Calculated properties

| formula | case | method | remark | result |
|---|---|---|---|---|
| hydroxylated monoclinic HfO2(001), with 7.6 bridging OH per nm², after replacing 5.7 OH per nm² by F | cell area 1.05 nm² | r²SCAN+rVV10 | from a provisional projection | pre-modification mean ICOHP of the back bonds to O that survive, at surface Hf that becomes bonded to 1 added F -4.76 eV; mean ICOHP of the intact Hf–O back bonds after modification, for surface Hf bonded to 1 added F -4.78 eV |
| initially clean, siloxane-terminated α-quartz SiO2(0001) with 0.7 O/nm² replaced by Cl (2 Cl per O) | cell area 1.44 nm² | r²SCAN+rVV10 | from a provisional projection | pre-modification mean ICOHP of the back bonds to O that survive, at surface Si that becomes bonded to 1 added Cl -9.12 eV; mean ICOHP of the intact Si–O back bonds after modification, for surface Si bonded to 1 added Cl -8.92 eV |
| initially bare amorphous InGaZnO4, after replacing 1.7 O per nm² by 2 F each | 1.16 nm² cell | r²SCAN+rVV10 | from a provisional projection; one patch of a glass that a learned potential made | pre-modification mean ICOHP of the back bonds to O that survive, at surface Ga that becomes bonded to 1 added F -5.45 eV; mean ICOHP of the intact Ga–O back bonds after modification, for surface Ga bonded to 1 added F -5.79 eV |